Simulation summary

At the r2SCAN+U level, triclinic NiPa₄O₁₀ (space group P1̄) shows a formation enthalpy of -3.56 eV/atom.
According to r²SCAN, Mg6In5Ga (space group Cmmm) has an In 5s partial density of states at the Fermi level per eV per In atom of 0.093, an In 5p partial density of states at the Fermi level per eV per In atom of 0.44, a Ga 4s partial density of states at the Fermi level per eV per Ga atom of 0.089 and a Ga 4p partial density of states at the Fermi level per eV per Ga atom of 0.47.
According to r²SCAN, tetragonal VCoAl₅ (space group P4/mmm) has a g(EF) of 0.29 per eV per atom.
According to r²SCAN, tetragonal PtAlTeO₆ (space group P4₂nm) has an unscreened Drude plasma energy of 2.17 eV, a minimum unscreened ħω_p over polarizations of 1.06 eV, a lowest plasmon frequency of 19.51 eV, an opaque-surface solar absorptance α_sol of 75 %, a VLT (10 nm film) of 88 % and a width of the hyperbolic region of 0.00 eV.
At the r²SCAN level, trigonal Fe₄Rh₂Pd₃ (space group P3̄m1) shows a Fe 3d partial density of states at the Fermi level per eV per Fe atom of 0.80, a Rh 4d partial density of states at the Fermi level per eV per Rh atom of 0.48 and a Pd 4d partial density of states at the Fermi level per eV per Pd atom of 0.43.
At the r2SCAN+U level, monoclinic CaMoF₅ (space group P2₁/c) shows a net magnetization of 0.32 T.
At the r²SCAN level, rhombohedral Y₃ScAl₈ (space group R3m) shows a shortest Al–Al distance of 2.73 Å, a NN Y–Al separation of 3.19 Å and a NN Sc–Al separation of 3.21 Å.
According to r²SCAN, cubic Sr₂MgNbO₆ (space group Fm3̄m) has a net magnetization of 0.091 T and a spin polarization at the Fermi level of -92 %.
According to r2SCAN+rVV10, monoclinic C₂₀H₁₂Ag₂O₄ (space group C2/c) has a C44 of 13.5 GPa, a C55 of 7.0 GPa, a C66 of 2.2 GPa, a C15 of 0.6 GPa, a C25 of 0.3 GPa and a C35 of -0.1 GPa.
According to r²SCAN, orthorhombic Sc₂Cr₄Si₅ (space group Ibam) has a net spin moment of 0.00 μB per atom.
At the r²SCAN level, Mg4Ni3Cu (space group P4/mmm) shows a Cu quadrupolar coupling constant CQ (absolute value) of 1.56 MHz and a highest Cu NQR frequency of 0.779 MHz.
At the r2SCAN+rVV10 shifted to the HSE06 gap level, monoclinic C₄H₇NO₄ (aminosuccinic acid) (space group P2₁) shows a static refractive index n(0) of 1.62, an electronic dielectric constant of 2.61, a n(589 nm) of 1.63, a static electronic birefringence of 0.172, a refractive-index anisotropy at 589 nm of 0.182 and an Abbe value of 63.